[r²SCAN+rVV10] Ta (110)/AgCu2PS4 (110): d_min (film–substrate) = 2.36 Å, interfacial dipole = -0.0772 eV